{"compound": "Ba2GeI6", "space_group": "P31m, trigonal", "method": "r2SCAN+rVV10", "net magnetic moment [μB/atom]": 0.00}
{"compound": "Tl2CuNbSe4", "space_group": "C2, monoclinic", "method": "HSE06", "net magnetic moment [μB/atom]": 0.00}
{"compound": "La2YbPd2", "space_group": "Cmmm", "method": "r2SCAN", "net magnetic moment [μB/atom]": 0.00}
{"compound": "Sr2UN3Cl", "space_group": "P63/mmc, hexagonal", "method": "r2SCAN", "net magnetic moment [μB/atom]": 0.00}
{"compound": "TiO(OH)2", "space_group": "Amm2", "method": "r2SCAN+rVV10", "net magnetic moment [μB/atom]": 0.00}
{"compound": "RbKTeSe2", "space_group": "P21/c, monoclinic", "method": "r2SCAN", "net magnetic moment [μB/atom]": 0.00}
{"compound": "CsBr2F", "space_group": "P4/mmm", "method": "rev-vdW-DF2", "net magnetic moment [μB/atom]": 0.00}
{"compound": "(BF3)2(PF3)", "space_group": "P3m1", "method": "r2SCAN+rVV10", "net magnetic moment [μB/atom]": 0.00}
{"compound": "HgInSbTe", "space_group": "R3m, rhombohedral", "method": "r2SCAN+rVV10", "net magnetic moment [μB/atom]": 0.00}
{"compound": "Tl2ICl", "space_group": "Fm-3m, cubic", "method": "r2SCAN+rVV10", "net magnetic moment [μB/atom]": 0.00}
{"compound": "BaTlH", "space_group": "Cmcm", "method": "r2SCAN", "net magnetic moment [μB/atom]": 0.00}
{"compound": "NaGa2", "space_group": "P6/mmm, hexagonal", "method": "r2SCAN", "net magnetic moment [μB/atom]": 0.00}
{"compound": "Sr2ScO3Cl", "space_group": "I4mm, tetragonal", "method": "r2SCAN", "net magnetic moment [μB/atom]": 0.00}
{"compound": "Ta3Fe2OsSb3", "space_group": "I-4m2, tetragonal", "method": "r2SCAN", "net magnetic moment [μB/atom]": 0.00}
{"compound": "Sm2O2(SO4)", "space_group": "C2/c", "method": "r2SCAN", "remark": "4f moments left out", "net magnetic moment [μB/atom]": 0.00}
{"compound": "HfOsAs", "space_group": "P-62m, hexagonal", "method": "PBEsol", "net magnetic moment [μB/atom]": 0.00}
{"compound": "Ba2Pb", "space_group": "I4/mmm, tetragonal", "method": "r2SCAN+rVV10", "net magnetic moment [μB/atom]": 0.00}
{"compound": "BaMg4Sb2Te2", "space_group": "R-3m", "method": "rev-vdW-DF2", "net magnetic moment [μB/atom]": 0.00}
{"compound": "Zr5Al4", "space_group": "P63/mcm, hexagonal", "method": "r2SCAN", "remark": "the magnetic order is undecided", "net magnetic moment [μB/atom]": 0.00}
{"compound": "LiPdH", "space_group": "P213, cubic", "method": "r2SCAN", "net magnetic moment [μB/atom]": 0.00}
{"compound": "Li2AuVS4", "space_group": "P-42m, tetragonal", "method": "r2SCAN", "net magnetic moment [μB/atom]": 0.00}
{"compound": "CsCu2I3", "space_group": "Cmcm, orthorhombic", "method": "r2SCAN", "net magnetic moment [μB/atom]": 0.00}
{"compound": "Zr2Se", "space_group": "P63/mmc, hexagonal", "method": "r2SCAN+D4", "net magnetic moment [μB/atom]": 0.00}
{"compound": "BaIrAs", "space_group": "P-6m2, hexagonal", "method": "r2SCAN", "net magnetic moment [μB/atom]": 0.00}